Simulation summary

- Al2SeSi (I-42d): r²SCAN+rVV10 bulk modulus B_0 67 GPa
- Cl4NaSc (Pbcn): HSE06 calculated band gap 5.3 eV
- CrCuSe4Sn (Imma), (011) surface: r2SCAN E_surf 0.4 J m⁻²
- Ga2Hg3Se6 (R3): HSE06 calculated E_g (direct) 1.09 eV
- D019 AlMg3, (0001) surface: r2SCAN electron work function 3.7 eV
- ZrSbSe (Immm): HSE06+D3 heat of formation -1.2 eV per atom
- tristrontium aluminate (Sr3Al2O6) (C2/m): r2SCAN bulk modulus B_0 37 GPa
- CaN4Th3 (Cmmm): r²SCAN+rVV10 G 84 GPa, modulus of elasticity 216 GPa
- BiZr8 (Cmcm), (111) surface: r2SCAN (remark: perhaps lowered by a distortion) E_surf 1.6 J m⁻²
- aluminium arsenite (AlAsO3) (R-3): r2SCAN heat of formation -2.3 eV per atom
- Ba2CaP2 (P21/c): r²SCAN+rVV10 bulk modulus B_0 36 GPa
- As2CeLi2 (P-3m1): r2SCAN average volume per atom 22 Å3/atom
- cadmium selenate (CdSeO4) (F-43m): HSE06 calculated E_g (direct) 4.39 eV
- AgO2Pd (P2/m): HSE06 with spin-orbit coupling difference between the direct and fundamental band gaps (HSE06+SOC) 0.41 eV, E_g(HSE06) − E_g(HSE06+SOC) 0.00 eV
- H4Li3Rh (Cmcm): r2SCAN net spin moment 0.0 μB/atom
- AlH5Mg (C2221), (010) surface: r2SCAN E_surf 0.6 J m⁻²